Simulation summary

bare amorphous Al2O3, one impact of a neutral 25 eV Ar atom, incident along the normal, aimed at a point 0.1 Å from the highest Al atom, on a line that passes 0.10 Å from Al 0.5 Å below the top and 1.69 Å from O at the top, slab at 0 K | r2SCAN molecular dynamics (remark: one trajectory, not a mean; a learned potential made the glass) | kinetic energy of the retained atoms at the end of the 195 fs run: 9.90 eV | rise in the system's potential energy when the run ends at 195 fs: 9.19 eV | energy transferred to the surrounding solid, modelled by damping, over the full 195 fs trajectory: 4.99 eV
a-InGaZnO (In:Ga:Zn = 1:3:6), O atom (bonded to 1 Ga and 3 Zn; 2.96 Å from the defect) at interstitial H (charge -1; as H on metal; nearest metals Zn at 1.6 Å, In at 2.2 Å, Zn at 2.6 Å, Ga at 2.7 Å and Ga at 3.1 Å) | HSE06 on r2SCAN geometries (remark: such values missed their lab check; a learned potential made the glass; usually not the lowest form at this charge; includes a lasting rearrangement of the glass) | C_Q (e²qQ/h) of ¹⁷O: 3.16 MHz
polar Pca2₁ phase of Hf0.5Zr0.5O2 with 6.25 cat.% Sn, lattice-matched to the polar phase's (111) plane under +2% biaxial strain, own minimum-energy orientation, cation disorder from a single Hf15Zr15Sn2O64 SQS | r2SCAN+rVV10 (remark: not checked against measurements) | energy above the polar Pca2_1 film: 0.0 meV per formula unit
GaP, In diffusing interstitially, path: the lowest for long-range travel, charge +1 | PBEsol (remark: not checked against measurements) | migration energy: 1.12 eV
clean NiAl(110) surface, ordered monolayer of the amine C10H6F17N (R-NH2 → RNH2*, R = 1H,1H,2H,2H-perfluorodecyl), 3.46 molecules/nm², 2 per cell | r2SCAN+rVV10 on rev-vdW-DF2 geometries (remark: not checked against measurements) | grafting energy per molecule from the vapour onto the ungrafted surface (favourable when negative): -1.76 eV | bare-surface work function Φ_0: 4.87 eV
gaseous WCl5(OtBu)⁻, doublet, anion of: (tert-butoxo)pentachlorotungsten | ωB97X-D3(BJ) | largest Cl–W–O bond angle: 175 °
hydroxylated monoclinic ZrO2(-111), with 2.3 terminal OH, 2.3 bridging OH and 2.3 H2O per nm², reaction O-H* + TiCl4 → O-TiCl3* + HCl (first ligand exchange), in-plane supercell area of 1.33 nm² | rev-vdW-DF2//r2SCAN+rVV10 (remark: r2SCAN+rVV10 missed its lab check on barriers; a lower path may exist; other bonds change too) | transition-state energy above the adsorbed reactants: 0.82 eV | transition-state energy relative to the separated reactants: -0.94 eV | reverse barrier from an intermediate: 0.86 eV | overall ΔE‡ including the desorption step (greatest rise from any state to any that follows it): 0.82 eV
oxygen vacancy (V_O) in the vicinity of the HfO2/Ge(001) interface, 1.1 Å into the amorphous HfO2 from interface 2, the lower (001) face of Ge against HfO2, at a site bonded to 1 Ge + 1 Hf | HISS (remark: one site in one model; includes a wider rearrangement of the stack; a nearby site is lower; a lower state of another sort isn't counted; not converged with the cell's size; the same calculation in HSE06 missed its lab check) | effective U for charge state -1: -0.41 eV
InP, antisite P on the In sublattice next to a Mg-for-In substitution, charge 0, spin 1/2, about C1 symmetry, nucleus: P with 3 In at 2.56 to 2.57 Å and 1 P at 2.64 Å, with the most spin | PBEsol on HSE06 geometries (remark: the isotropic part lacks core polarization; in a test radical the isotropic part was over 25% off the all-electron value) | isotropic component of the phosphorus-31 hyperfine tensor: 611 MHz | ³¹P anisotropic hyperfine coupling constant b (A∥ = a + 2b): 85.1 MHz
gaseous Sn(SiCl3)Cl3, name: trichloro(trichlorosilyl)tin | binary-encounter-Bethe (BEB) theory on G0W0 levels//ωB97X-D3(BJ) (remark: not checked against measurements) | electron kinetic energy at the ionisation cross-section peak (E_peak): 68 eV
gas-phase ligand exchange Sc(Me-amd)Cp2 + AlH3 → ScHCp2 + AlH2(Me-amd), Me-amd: N,N'-dimethylacetamidinate | collision-limit rate theory on r2SCAN-D4//ωB97X-D3(BJ) (remark: not checked against measurements; no saddle was found, and the real rate may be far lower; one step's saddle wasn't found in DFT; the pair may be trapped as a complex) | base-10 logarithm of an upper limit to the limiting high-pressure rate constant k_∞ in cm³ molecule⁻¹ s⁻¹ at 100 °C: -9.4 | base-10 logarithm of an upper limit to the limiting high-pressure rate constant k_∞ in cm³ molecule⁻¹ s⁻¹ at 200 °C: -9.4 | base-10 logarithm of an upper limit to the limiting high-pressure rate constant k_∞ in cm³ molecule⁻¹ s⁻¹ at 300 °C: -9.3 | base-10 logarithm of an upper limit to the limiting high-pressure rate constant k_∞ in cm³ molecule⁻¹ s⁻¹ at 400 °C: -9.3
a C dangling bond (backed by three Si, a C adatom on the hollow site) with added H near the interface of SiO2 on the polar faces of 4H-SiC (model 3), 0.4 Å into the amorphous SiO2 from interface 1, the Si face, (0001), of 4H-SiC against SiO2 | HSE06 (remark: one site in one model) | net magnetic moment (spin only) in charge state 0: 0.00 μ_B